DFT results

At the r²SCAN level, a two-dimensional (2D) nanosheet of monoclinic CdMgCl4 (C2/m) (2 layers) shows a VBM depth below vacuum of 8.28 eV. According to HSE06, orthorhombic BiLiI4 (Imma) has a calculated bandgap of 2.35 eV. At the PBE level, the neutral V_P defect in tetragonal Fe2CaPAs (I4mm) (25-atom cell, from the pure elements) (remark: doubtful) shows an energy of formation of 3.93 eV. At the PBEsol level, monoclinic PtNiCo4Fe6 (C2/m) (remark: doubtful: the cell and its end members may not have kept one structure) shows a mixing energy relative to Fe3Co2Ni and Fe3Co2Pt in the Cmmm structure of 12.01 meV/atom. At the PBEsol level, the (010) orthorhombic PbCsBr3 surface (9.1 Å film) shows a mean nearest-neighbor separation of 2.959 Å, a film thickness measured between the outermost atomic centers of 7.074 Å and a shortest nearest-neighbor distance of 2.765 Å. According to PET-MAD-S 1.6 (machine-learned potential), the (010) surface of IrPtGe2 (Pmc21) (12.5 Å film) has a surface energy σ of 1.80 J m-2. According to optB88-vdW, Br substituting for S (next to 3 W) in NbWS4 (P-6m2) (1 in 16) has a mean density of states in a window of roughly ±0.4 eV centred on EF of 0.367 states/eV per atom. At the MEAM (force field) level, the (11-20) trigonal Cu2Pt surface (P-3m1) (4.0 Å film) shows a surface energy σ of 1.68 J m-2.